loss of one H atom from adsorbed N2H4 to the Mo(321) surface, leaving NH2NH* and H*, at a CH2CHCH2 precoverage of 2.7 per nm², simulation cell of 1.11 nm² in the surface plane | rev-vdW-DF2 (remark: this method missed its lab check on clean surfaces' barriers; the layer rearranges into a higher form than its reference, and a lower one may exist) | forward activation barrier from the adsorbed reactant: 0.42 eV
the reaction Ru(dmbd)(CO)3* → Ru(dmbd)(CO)2* + CO* on Ru(0001) precovered with 7.5 CO per nm², 1.59 nm² cell, dmbd: 2,3-dimethylbutadiene | rev-vdW-DF2 (remark: this method missed its lab check on clean surfaces' barriers) | forward activation barrier from the adsorbed reactant: 0.21 eV | apparent activation energy relative to the gas-phase reactant: -3.11 eV | transition-state energy relative to that on the clean surface, both referenced to the gas phase: 0.45 eV
decomposition of adsorbed Ir(acac)3 to adsorbed Ir(acac)2 and adsorbed acetylacetonate on the iridium (111) surface precovered with 11.2 aluminum atoms per square nanometer, 1.61 nm² cell, acac: acetylacetonate | rev-vdW-DF2 (remark: this method missed its lab check on clean surfaces' barriers; the surface itself rearranges; the layer rearranges into a higher form than its reference, and a lower one may exist; the search may have missed a lower arrangement of the layer; DFT didn't follow the whole path) | forward activation barrier from the adsorbed reactant: 0.43 eV | apparent activation energy relative to the gas-phase reactant: -3.03 eV
the reaction Rh(acac)(cod)* → Rh(cyclo[CCH2CH2CHCHCH2CH2CH])(acac)* + H* on Rh(211) precovered with 7.9 O per nm², 1.78 nm² cell, acac: acetylacetonate, cod: 1,5-cyclooctadiene | r²SCAN+rVV10//rev-vdW-DF2 (remark: the same calculation in rev-vdW-DF2 missed its lab check on clean surfaces' barriers; the surface itself rearranges; the slab's lower magnetic state isn't used) | forward activation barrier from the adsorbed reactant: 0.97 eV
the reaction Ni(EtCp)2* → Ni(EtCp)* + (EtCp)* on Al/Ni-terminated NiAl(110) precovered with 4.9 C2H5 per nm², 1.64 nm² cell | optB88-vdW//rev-vdW-DF2 (remark: the same calculation in rev-vdW-DF2 missed its lab check on clean surfaces' barriers; only an estimate, as no saddle converged) | forward activation barrier from the adsorbed reactant: 1.83 eV | apparent activation energy relative to the gas-phase reactant: 0.65 eV
RuH2(PF3)4* → RuH2(PF3)3* + PF3* on Al/Ru-terminated RuAl(110) | RPBE//rev-vdW-DF2 (remark: a pose with a barely broken bond is lower; only an estimate, as no saddle converged; the reactant is unbound in this method, so this means little) | forward activation barrier from the adsorbed reactant: 0.53 eV
the reaction Si3H8* → SiH3SiH2* + SiH3* on Ni/Si-terminated NiSi(111) precovered with 1.9 dmap per nm², 1.54 nm² cell, dmap: 1-dimethylamino-2-propoxide | optB88-vdW//rev-vdW-DF2 (remark: the same calculation in rev-vdW-DF2 missed its lab check on clean surfaces' barriers; an adsorbed state may be short-lived; it may split as it lands; the layer has a lower arrangement that the search missed; getting through the layer probably has a higher barrier; only an estimate, as no saddle converged) | forward activation barrier from the adsorbed reactant: 0.90 eV